CCSD(T)//ωB97X-D3(BJ) gives the reaction Te(SiH3)Cl(g) + e⁻ → TeCl(g) + SiH3⁻(g) (remark: not checked against measurements) a 0 K thermochemical threshold energy of 1.11 eV.
r²SCAN+rVV10 predicts that a Cl atom (bonded to Al; accepting an H bond from O) of intact adsorbed AlMe2Cl on a-HfO2 with OH coverage of 6.7 nm⁻² (surface coverage 0.84 nm⁻²) (remark: one small patch, and a learned potential made the glass) has a d_Cl-Al of 2.26 Å, a hydrogen-bond distance to the H of the donor O–H group of 2.15 Å and a height above the topmost non-hydrogen atom of the adsorbate-free surface of 0.5 Å.
r²SCAN+rVV10 predicts that the band of the rock of CH2 bonded to C and N (mixed with the rock of CH3 bonded to C; 3 modes per cell) at the reacting site after the step Hf(NEtMe)4 → Hf(NEtMe)3* + NEtMe* on bare (0001) surface of β-Si3N4 (simulation cell of 1.5 nm²) (remark: such values missed their lab check in r2SCAN+rVV10; the product may have lower forms) has a position of the band's lowest-lying mode in the harmonic approximation of 778 cm-1 and a max. harmonic freq. in the band of 798 cm-1.
LAK on r²SCAN geometries gives an In atom (neighbours O at 2.16, 2.18, 2.18, 2.24, 2.24 and 2.26 Å; nearest metal Ga at 2.97 Å; 2.87 Å from the defect) at interstitial H (charge 0; as H on metal; nearest metals Zn at 1.8 Å, Zn at 2.4 Å, Ga at 2.4 Å, In at 2.5 Å and In at 2.9 Å) in glassy InGaZnO4 (remark: a learned potential made the glass; the isotropic part lacks core polarization; this form is never the stable one in HSE06) a ¹¹⁵In Fermi contact hyperfine coupling of -41.8 MHz, an A_min(¹¹⁵In) (hyperfine principal value of smallest magnitude) of -41.3 MHz, a principal ¹¹⁵In hyperfine coupling constant of intermediate magnitude of -42.0 MHz and an A_max(¹¹⁵In) (hyperfine principal value of largest magnitude) of -42.2 MHz.
LC-ωPBE-D3(BJ)/SMD//B3LYP-D4 gives the transformation of HF plus Si(OH)(OSiH3)2(NHSiH3) into SiH3(NH2) plus SiF(OH)(OSiH3)2 under aqueous conditions (1 M undissociated species in pure water, implicit solvent only) (remark: checked against only a few measurements; the continuum hydrates HF too weakly) a ΔG of reaction (25 °C) of -60.1 kJ mol⁻¹.
r²SCAN predicts that H_i near the HfO2/SiO2/Si0.5Ge0.5(001) interface (Si0.5Ge0.5 strained to Si) (0.3 Å into the Si0.5Ge0.5 from interface 1, the upper (001) face of Si0.5Ge0.5 against SiO2, bonded to 1 Ge + 1 Si at charge +1, bonded to 1 Si at charge -1, Fermi level at the VBM of Si0.5Ge0.5, against H2 molecules) (remark: one site in one model; a lower state of another sort isn't counted; not checked against measurements) has a defect formation energy E_f for q = 0 of 1.26 eV.
PBEsol gives a single Ru adatom on the Cu(111) surface alloy with 25 at.% Co in the outermost layer (remark: the same calculation in r2SCAN+rVV10 missed its lab check on metal adatoms; a lower site may have been missed; the added element's arrangement is assumed) an adatom adsorption energy, E_ads = E(slab+atom) − E(slab) − E(atom) of -5.005 eV.
HSE06 on r²SCAN+rVV10 geometries gives strontium-substituted ZrO2 in the ferroelectric o-phase (Pca21) with a cation doping level of 6.25%, a compensating vacancy concentration of 3.12% of O sites and sequential dopant filling of adjacent (001) cation layers (zero stress, Zr30Sr2O62 supercell, homogeneous switching via Pbcm with O atoms crossing the cation planes) a computed bandgap energy (at the transition state) of 4.74 eV.